* Zn₂HgTe₃(221̄) surface (Cc): r2SCAN surface formation energy 0.3 J m-2
* Sr2Pd (Pnma), (100) surface: r2SCAN surface formation energy 0.4 J m-2
* Ni₂SrSi(101̄7) surface (R3̄m), no spin: r2SCAN surface formation energy 1.3 J m-2
* PbCdF6 (R-3), (0001) surface: r2SCAN surface formation energy 0.5 J m-2
* Ru₂Te₃Se(100) surface (P2₁): r2SCAN surface formation energy 0.9 J m-2
* Gd2FeIrB4 (P21/m), (10-1) surface: r2SCAN+rVV10 surface formation energy 2.1 J m-2
* NOF₃(102̄) surface (P2₁/c): r2SCAN+rVV10 surface formation energy 0.1 J m-2
* Y2NBr2 (P-3m1), (0001) surface: r2SCAN surface formation energy 0.0 J m-2
* π-TmBO₃(311̄) surface: r2SCAN surface formation energy 1.0 J m-2
* CdZn3Se4 (Pmn21), (100) surface: r2SCAN+rVV10 surface formation energy 0.5 J m-2
* GaCuGeSiAs₂P₂(021) surface (P1): r2SCAN surface formation energy 0.9 J m-2
* PtSiP(100) surface (P2₁/c): r2SCAN surface formation energy 1.1 J m-2